Simulation summary

* H2VSeO5 in P-1, S substituting for O (next to 1 Se and 2 V), 1 in 20: HSE06+D3(BJ) (remark: doubtful: it includes the strain energy of another functional's geometry) energy of substitution 2.71 eV
* Hf2MoPtSi2 in Pmc21, Ge at the Si position (site 1 of 2), 1 in 8: PBEsol energy of substitution 0.52 eV
* ZrPdNiSn in F-43m, Hf at the Zr position, 1 in 8: r²SCAN+rVV10 energy of substitution 0.12 eV
* Ti2WCuAl8 in Amm2, Si at the Al position (next to 6 Al, 2 Cu, 2 Ti and 2 W), 1 in 24: r²SCAN energy of substitution 0.34 eV
* rutile iridium dioxide, Ru at the Ir position, 1 in 8: TPSS (remark: doubtful: it includes the strain energy of another functional's geometry) energy of substitution -0.86 eV
* Ti2GeN in R-3m, Ga at the Ge position, 1 in 7: HSE06 energy of substitution -0.29 eV
* 4H-silicon carbide, Re at the Si position (site 1 of 2), 1 in 16: PBEsol (remark: doubtful) energy of substitution 4.95 eV
* Sr3Zn2Sn4 in C2/m, Ge at the Sn position (3-fold site), 1 in 12: PET-OMat-S (machine-learned potential) energy of substitution 0.17 eV
* Au in Im-3m, Sc substituting for Au, 1 in 32: r²SCAN (remark: doubtful) energy of substitution -2.53 eV
* BeSnPAs in I212121, Ge at the Sn position, 1 in 8: r²SCAN energy of substitution 0.11 eV
* In2Ge2O7 in Fd-3m, Ca substituting for In, 1 in 8: MACE-MPA-0 (machine-learned potential) energy of substitution -2.79 eV
* CaYB2O6 in R-3, Al at the B position, 1 in 8: r²SCAN energy of substitution -0.20 eV
* Ru2O5 in C2/c, N at the O position (site 3 of 3), 1 in 20: PBEsol energy of substitution 2.76 eV
* Nb3S4 in P63/m, La at the Nb position, 1 in 12: r²SCAN energy of substitution -0.64 eV
* Ti3Cr3CN5 in P3m1, P substituting for N (site 1 of 5), 1 in 20: r²SCAN+rVV10 (remark: not the ground state) energy of substitution 4.64 eV
* ordered GaTe0.5S0.5 in Cm, Si at the Ga position (site 1 of 6), 1 in 18: PET-OMat-S+D3(BJ) (machine-learned potential) energy of substitution 0.66 eV
* YSc3Cu4 in P4/mmm, Hf at the Sc position (site 1 of 3), 1 in 12: r²SCAN+SOC (remark: doubtful: it includes the strain energy of another functional's geometry) energy of substitution 0.36 eV
* HfPt2NiSi4 in Pm, Ge at the Si position (next to 2 Ni), 1 in 16: optB88-vdW (remark: doubtful: it includes the strain energy of another functional's geometry) energy of substitution 0.24 eV
* pilsenite (Bi4Te3), Y at the Bi position (6-fold site), 1 in 16: HSE06 energy of substitution -3.36 eV
* La5Pb3S in P63/mcm, Bi substituting for Pb, 1 in 12: HSE06 energy of substitution -0.69 eV
* HfTiGaC in P-3m1, Ge substituting for C (next to 6 Ti), 1 in 8: PET-MAD-S 1.6 (machine-learned potential) energy of substitution 3.02 eV
* L10 NiPt in P4/mmm, Si substituting for Pt, 1 in 16: PET-OMat-S (machine-learned potential) energy of substitution -1.16 eV
* Pt2CuAl2 in P4/mbm, Fe substituting for Pt, 1 in 12: r²SCAN energy of substitution 2.45 eV
* stannite CZTSe, Re at the Sn position, 1 in 5: HSE06 energy of substitution 2.52 eV
* Ga5N2As2Sb in R3m, Ge at the As position (site 1 of 2), 1 in 8: PBEsol energy of substitution 0.75 eV
* MgHg3Zn2S6 in Cm, Cl at the S position (next to 2 Hg and 2 Zn), 1 in 18: r²SCAN+D3(BJ) (remark: doubtful: it includes the strain energy of another functional's geometry) energy of substitution 0.50 eV
* ilmenite magnesium metatitanate, Na at the Mg position, 1 in 8: HSE06 (remark: doubtful: it includes the strain energy of another functional's geometry) energy of substitution 5.42 eV
* CsFeF4 in P4/nmm, Ba at the Cs position (site 2 of 2), 1 in 4: PBEsol (remark: not the ground state; doubtful: two programs disagree under PBEsol) energy of substitution -3.41 eV
* TaNi4Cu in F-43m, Pd at the Ni position, 1 in 16: AM05 (remark: doubtful: it includes the strain energy of another functional's geometry) energy of substitution 0.51 eV
* Mo2Co2Ni3Si8 in R3m, Ge at the Si position (site 6 of 8), 1 in 24: r²SCAN+SOC (remark: doubtful: it includes the strain energy of another functional's geometry) energy of substitution 0.32 eV
* SrPd4In6 in I-42m, Zn substituting for Pd, 1 in 12: PBEsol energy of substitution 0.85 eV
* zinc-blende ZnSe, Si at the Se position, 1 in 16: MACE-MPA-0+D3(BJ) (machine-learned potential) energy of substitution 3.24 eV